{"compound": "F8TiV", "space_group": "No. 123", "method": "r2SCANh", "formation energy [eV atom⁻¹]": -3.40}